Calculated properties

1. otherwise H-passivated Si(111) surface, reaction I* + H* → HI(g) (recombinative desorption) at two neighbouring top atoms (Si-I and Si-H), 1.15 nm² supercell: HSE06-D3(BJ)//r2SCAN+rVV10 (remark: r2SCAN+rVV10 missed its lab check on barriers; no saddle was found) barrier height 3.43 eV
2. methylated amorphous SiO2 (a model of SiOCH), with 2.8 Si-CH3 and 1.4 OH per nm², carrying the product of O-H* + Ru(tmm)(CO)3 → O-Ru(CO)3(tmm·H)*, reaction Ru(CO)3(tmm·H)* + H2 → RuH(CO)3* + tmm·H2, surface cell area 1.45 nm²: ωB97M-V//r2SCAN+rVV10 (remark: not checked against measurements; one patch of a glass that a learned potential made; the precursor's own reaction is doubtful; the slab may have a lower form) Ea from the adsorbed state 1.44 eV, energy of the transition state with respect to the separated reactants 1.36 eV, reaction energy with the products still adsorbed, referenced to the separated reactants -0.81 eV, ΔE_rxn (separated reactants → separated products) 0.72 eV, reaction energy including product desorption, relative to the separated reactants, with the surface annealed 0.57 eV, gaseous product desorption energy 1.53 eV